Computed values

MoCp(CO)2(NO) adsorbed on Mo(110) precovered with 11.4 O per nm², 1.75 nm² cell by rev-vdW-DF2 (remark: the layer rearranges into a higher form than its reference, and a lower one may exist; the layer has a lower arrangement that the search missed) => shortest bond from adsorbate Mo to surface Mo 2.93 Å, shortest bond from adsorbate C to surface Mo 2.28 Å, shortest bond from adsorbate O to surface Mo 2.14 Å, shortest bond from adsorbate N to surface Mo 2.00 Å, longest Mo-C bond length within the adsorbate 2.37 Å, longest C-C bond length within the adsorbate 1.44 Å